Computed values

trigonal Cd3Zn3SSe5 in P3m1, #156 / DFT (PBEsol) / elastic stiffness c13: 40.11 GPa / elastic stiffness c33: 109.5 GPa / elastic stiffness c44: 16.43 GPa / ν_H: 0.348 / polycrystalline longitudinal elastic wave velocity v_l: 3.943 km/s / speed of sound (shear waves, polycrystal): 1.905 km/s
tetragonal LaZrN2 in P4/mmm, #123 / DFT (r2SCAN) / elastic stiffness c13: 99.36 GPa / elastic stiffness c33: 352.7 GPa / elastic stiffness c44: 106.9 GPa / ν_H: 0.253 / polycrystalline longitudinal elastic wave velocity v_l: 6.749 km/s / speed of sound (shear waves, polycrystal): 3.881 km/s